PBEsol predicts that Rh6Zn3Al2Ga (space group Cmmm) has a formation energy of -0.73 eV/atom.
AM05 gives NaCd$_{2}$AlTe$_{4}$ (space group I-42m, no. 121) a formation energy of -0.47 eV/atom.
BEEF-vdW predicts that Pb$_{3}$Ni$_{2}$Se$_{5}$ (space group Cmmm, no. 65) (remark: doubtful: it includes the strain energy of another functional's geometry) has a formation energy of -0.21 eV/atom.
PET-OMat-S (machine-learned potential) predicts that Ag$_{2}$CdSnSe$_{4}$ (space group Ama2, no. 40) has a formation energy of -0.28 eV/atom. Measurements on Ag2CdSnSe4 (orthorhombic, Cmc21) find a formation enthalpy of -300.8 kJ/mol (298 K, EMF).
rSCAN gives PdSbSe (space group P213) (remark: doubtful: it includes the strain energy of another functional's geometry) a formation energy of -0.44 eV/atom.
r²SCAN predicts that Sn$_{2}$Ge$_{5}$S$_{7}$ (space group R-3m, no. 166) has a formation energy of -0.21 eV/atom.
SevenNet-0 (machine-learned potential) predicts that NaTi$_{2}$Cl$_{6}$ (space group P-31m, no. 162) has a formation energy of -1.69 eV/atom.
r²SCAN gives SrCu2S2 (space group I4/mmm) a formation energy of -1.08 eV/atom.
optB86b-vdW predicts that SnTiH$_{6}$ (space group Fm-3m, no. 225) has a formation energy of 0.38 eV/atom.
PBEsol predicts that NaAc$_{2}$FeO$_{6}$ (space group Fm-3m, no. 225) (remark: not the ground state) has a formation energy of -2.47 eV/atom.
r²SCAN predicts that double perovskite Ba$_{2}$MgMoO$_{6}$ (remark: doubtful: it includes the strain energy of another functional's geometry) has a formation energy of -2.94 eV/atom.
r²SCAN gives Sn$_{5}$Si$_{10}$C (space group P3m1, no. 156) a formation energy of 0.28 eV/atom.
LDA predicts that Ba$_{2}$TlSbO$_{6}$ (space group R-3, no. 148) has a formation energy of -2.33 eV/atom.
BLYP gives antiperovskite Ti$_{3}$AlN a formation energy of -0.92 eV/atom.
HSE06 predicts that SrLaScO4 (space group I4mm) (remark: doubtful: it includes the strain energy of another functional's geometry) has a formation energy of -3.42 eV/atom.
GAM gives NiRhAl2 (space group Fm-3m) a formation energy of -0.81 eV/atom.